We ran DFT-r2SCAN on tetragonal LaBiSe (P4/nmm) (temperature: 300, grain: 20) (remark: without scattering by electrons) and found that its largest eigenvalue of κ_lat (r2SCAN, phonon BTE, T = 300 K) is 5.33 W/mK, its lattice contribution to the thermal conductivity at 300 K (directional average, single isotope per element, r2SCAN + BTE) is 3.97 W/mK, its lattice thermal conductivity along the a axis at 300 K from the Boltzmann transport equation with r2SCAN is 1.41 W/mK, its lattice thermal cond. κ_latt ∥ b (T = 300 K, r2SCAN, Boltzmann eq.) is 5.33 W/mK and its c-axis lattice thermal conductivity at 300 K from the Boltzmann transport equation with r2SCAN is 5.06 W/mK.

We ran DFT-r2SCAN on tetragonal Zr3GeO8 (I-42m) and found that its largest eigenvalue of κ_lat (r2SCAN, phonon BTE, T = 300 K) is 4.76 W/mK.

We ran DFT-r2SCAN on 9R-BaGeO3 and found that its largest eigenvalue of κ_lat (r2SCAN, phonon BTE, T = 300 K) is 5.18 W/mK.

We ran r2SCAN+rVV10 on tetragonal AgCdGaTe3 (I-42d) (temperature: 300, grain: 20) and found that its largest eigenvalue of κ_lat (r2SCAN, phonon BTE, T = 300 K) is 1.60 W/mK, its lattice contribution to the thermal conductivity at 300 K (directional average, single isotope per element, r2SCAN + BTE) is 1.54 W/mK, its fractional four-phonon contribution to the inverse lifetime of heat-carrying phonons at 300 K from Boltzmann transport theory at the r2SCAN level is 22.8 %, its phonon mean-free-path at a normalised accumulated thermal conductivity of 0.5 at 300 K (Peierls–Boltzmann equation, r²SCAN) is 92.3 nm, its lattice thermal conductivity along the a axis at 300 K from the Boltzmann transport equation with r2SCAN is 1.60 W/mK and its lattice thermal cond. κ_latt ∥ b (T = 300 K, r2SCAN, Boltzmann eq.) is 1.60 W/mK.